With vdW-DF-cx, we obtain for orthorhombic V3Zn (space group Pmm2, no. 25) an enthalpy of formation of 0.06 eV/atom.

Calculations on CsPbCl2Br (space group P4/mmm) with SCAN (remark: doubtful: it includes the strain energy of another functional's geometry) yield an enthalpy of formation of -1.67 eV/atom.